{"formula": "PbCl4", "sg": "I-42m", "case": "at 3 GPa", "xc": "rVV10", "lowest optical phonon at the zone centre (negative if imaginary) [cm⁻¹]": 55.80}
{"formula": "K2BaMo2O8", "sg": "R-3m", "case": "+2% uniaxial strain along [1-100], other dimensions held", "xc": "r2SCAN", "energy relative to the unstrained cell [meV/atom]": 1.136, "uniaxial stress, positive in tension [GPa]": 1.039}
{"formula": "rhombohedral ordered Hg0.75Zn0.25Se", "sg": "No. 160", "xc": "Stillinger-Weber (force field)", "remark": "without LO-TO splitting", "highest zone-center phonon [cm⁻¹]": 311}
{"formula": "orthorhombic La2Pt3Si", "sg": "No. 25", "xc": "r2SCAN", "density of states within about 0.2 eV of the Fermi level [states/eV per atom]": 0.537, "shear modulus (Hill average) [GPa]": 25.00, "Young's modulus (Hill average) [GPa]": 69.75, "Poisson's ratio (Hill average)": 0.395, "longitudinal speed of sound in a polycrystal [km/s]": 3.614, "transverse speed of sound in a polycrystal [km/s]": 1.507}